Computed values

lead thulium indium chloride PbTmInCl6 (P-31c)
functional: r2SCAN+rVV10
remark: 4f levels left out
energy above hull: 48 meV/atom
density: 4.11 g/cm³
formation energy with spin-orbit coupling: -1.841 eV/atom